DFT results

r2SCAN predicts that Rb2AgBr7 [I4/mmm] (remark: doubtful) has a hole mass (harmonic mean over directions) of 0.394 m_e. HSEsol gives Li1 Se2 Yb1 [R-3m] (remark: 4f levels left out) a computed band gap of 2.29 eV.